DFT results

pyrochlore Y2Ge2O7 (Fd-3m) by HSE06 -> calculated smallest valence-to-conduction band separation at the same k-point 5.39 eV, calculated electronic band gap E$_g$ with SOC included 5.28 eV, mass density 5.97 g/cm³, formation energy with respect to competing phases 11 meV atom⁻¹
SrCdGe (Pnma) by r²SCAN -> magnetic moment per atom 0.00 Bohr magnetons per atom
trigonal LaSiBO$_5$ (P3$_1$) by an optimally tuned hybrid with spin-orbit coupling -> calculated energy band gap 8.67 eV
MgMn2 (P63/mmc) by r²SCAN -> incompressibility 53 GPa
Co7Pt3 (C2/m) by r²SCAN -> maximum local moment m$_{max}$ 2.15 Bohr magnetons, magnetic polarization J 1.41 T, Fermi-level spin polarization magnitude 65 %, FM stabilisation energy against the most favourable competing order 75 meV per magnetic atom
monoclinic WLaBO$_6$ (P2$_1$) by HSE06 -> calculated smallest valence-to-conduction band separation at the same k-point 5.89 eV, mass density 6.18 g/cm³, formation energy with respect to competing phases 13 meV atom⁻¹
hexagonal AgNiTh (P$\bar{6}$2m) by r²SCAN -> volume per atom 20.0 A^3/atom
rhombohedral Ca$_2$AsI (R$\bar{3}$m), temperature: 600, bands: hse06, doping: 19 by Boltzmann transport at a constant relaxation time (r2SCAN's bands fitted to HSE06's, with spin-orbit coupling) -> thermoelectric power from the band structure alone for 10¹⁹ electrons/cm³ at 600 K -393 μV/K, electron conductivity effective mass at 600 K and a carrier concentration of 10¹⁹ cm⁻³ 0.45 m₀, N$_v$*K* (n-type, 10¹⁹ cm⁻³, 600 K) 3.6, maximum n-type power factor at 600 K (τ = 10 fs) 28.1 μW/(cm K²), peak thermoelectric power factor (PF) for electrons along the most favorable axis at 600 K with a constant relaxation time of 10 fs 29.0 μW/(cm K²), n-type power factor anisotropy at 600 K (best-axis peak over worst-axis value at the same doping) 1.1
orthorhombic V$_2$MnO$_5$ (Cmcm), temperature: 300 by Boltzmann equation in the hybrid HSE06 -> average fractional linewidth Γ/ω at T = 300 K from the HSE06 phonon BTE 2.42 %, relative coherence contribution to the lattice thermal conductivity at 300 K (BTE, HSE06) 6.69 %
K2Sn3O7 (Pnma), (100) surface by r²SCAN -> E$_{surf}$ 0.82 J/m2
ZnTe (F-43m) by PBEsol, with HSE06's band energies -> momentum scattering time of holes 42 fs, μ$_h$ (best axis, full matrix elements) 150 cm² V⁻¹ s⁻¹, magnitude of the Seebeck coefficient at a hole concentration of 10¹⁸ cm⁻³ in that model 420 μV/K, density of states effective mass m*$_d$ of holes from HSE06 bands 0.72 m₀, electron mobility weighted by the density-of-states effective mass to the power 3/2 50 cm² V⁻¹ s⁻¹, p-type weighted mobility μ$_p$(m$_d$*/m$_0$)^(3/2) 96 cm² V⁻¹ s⁻¹
rhombohedral CsKCl$_2$O$_8$ (R$\bar{3}$m) by strained cells' levels (r2SCAN, without spin-orbit coupling) -> electron deformation potential 2.3 eV
CaFe2O4-type Y$_2$SrO$_4$ by Boltzmann equation in r2SCAN -> wave-like tunneling fraction of the lattice thermal conductivity at 300 K from the Boltzmann transport equation with r2SCAN 10.64 %, lattice thermal conductivity anisotropy κ$_{max}$/κ$_{min}$ at 300 K (r2SCAN) 2.47, smallest principal value of the lattice thermal conductivity tensor at 300 K calculated with the r²SCAN functional 2.91 W/m-K, mean relative phonon linewidth at 300 K (r2SCAN) 2.4 %, r2SCAN BTE lattice thermal conductivity at 300 K, averaged over x, y and z 4.39 W/m-K [observed: thermal conductivity = 7.6 W/(m K) (polycrystal, 300 K, 98.8% dense, laser flash)]
tetragonal PbGd (P4/mmm), (110)-oriented surface by r²SCAN -> work function φ 3.29 eV
monoclinic Mn$_3$As$_2$O$_8$ (P2$_1$/c) by r2SCAN+U -> mass density 4.32 g/cm³, formation energy with respect to competing phases -17 meV atom⁻¹
Y3AsSe2 (C2/m), (10-1) surface by r²SCAN -> E$_{surf}$ 0.65 J/m2
monoclinic SnTi$_3$O$_8$ (P2) by r2SCANh -> ε(0) 42.7
CaTa4VO12 (P1), temperature: 300 by HSE06 -> relative weight of the four-phonon channel in the scattering of phonons that carry heat, from HSE06-based Boltzmann transport at 300 K 13.3 %, Λ$_{50}$ at 300 K (phonon BTE, HSE06) 18.6 nm
Hf4RhHg (P4/mmm), (001) surface by GGA-PBEsol -> work function φ 4.13 eV
P4O6 (P21/m) by r2SCAN+rVV10 -> formation energy from the elements -1.63 eV per atom [observed: formation enthalpy = -1640.1 kJ/mol (derived using P4O10 formation enthalpy of -2983.1 kJ/mol)]
monoclinic Al$_4$SiO$_8$ (C2/m) by Boltzmann equation in the hybrid HSE06 -> relative coherence contribution to the lattice thermal conductivity at 300 K (BTE, HSE06) 1.94 %, κ$_L$,max/κ$_L$,min at 300 K (HSE06, BTE) 2.48, smallest eigenvalue of κ$_{lat}$ (HSE06, phonon BTE, T = 300 K) 17.24 W/m-K, HSE06 average phonon linewidth-to-frequency ratio at 300 K 1.0 %, mean phonon thermal conductivity at 300 K from Boltzmann transport with the HSE06 hybrid functional 28.22 W/m-K
orthorhombic Pt$_3$Rh$_{13}$ (Amm2) by r2SCAN, for the best-conducting or the mean polarisation -> lowest plasmon energy ħω_p (highest-conductivity or averaged polarization) 8.74 eV
orthorhombic IrMoSi (Pnma) by r²SCAN -> maximum local moment m$_{max}$ 0.61 Bohr magnetons, magnetic polarization J 0.00 T, Fermi-level spin polarization magnitude 0.00 %, FM stabilisation energy against the most favourable competing order -10 meV per magnetic atom
orthorhombic Li$_2$SiO$_3$ (Cmc2$_1$) by r2SCAN+rVV10 -> calculated energy band gap 6.05 eV